Simulation summary

Compound	System	Functional	Remark	Minimum F(molecule)–W(surface) distance [angstrom]	min. d(W···W) between adsorbate and surface [angstrom]	h(W) of the precursor above the uppermost heavy atom of the unperturbed layer [angstrom]	Q_Bader(adsorbate) [e]
clean W(110) surface	WF6 adsorbed on a full inhibitor layer of bis(dimethylamino)dimethylsilane (bound by SiMe2(NMe2)2 → SiC4H12N* + C2H6N*; 1.3 per nm²), cell footprint 1.48 nm²	r2SCAN+rVV10	the inhibitors move aside, over an unknown barrier	2.05	2.77	-1.3	-1.88